DFT results

At the PET-OMAD-S (machine-learned potential) level, neutral V_Al (next to 4 As) in Al4NAs3 (space group C2) (48-site supercell, all Δμ = 0 relative to the elemental phases) shows a formation energy of 2.3 eV.